DFT results

| formula | case | functional | remark | initial-state O 1s binding energy relative to the average for oxygen in the defect-free film [eV] | defect-induced initial-state shift in the O 1s binding energy of the same atom [eV] |
|---|---|---|---|---|---|
| low-density amorphous InGaZnO4 (5.24 g/cm³) | O atom (bonded to 1 In, 1 Ga and 1 Zn; 3.33 Å from the defect) at interstitial H (charge -1; as H on metal; nearest metals Zn at 1.7 Å, Zn at 1.8 Å, Ga at 3.3 Å, In at 3.5 Å and In at 3.6 Å) | r2SCAN | not checked against measurements; a learned potential made the glass; usually not the lowest form at this charge; includes a lasting rearrangement of the glass; without the cell's charged background, about 0.2 eV higher per unit of positive charge; with the core hole its sign may differ | 0.00 | 0.16 |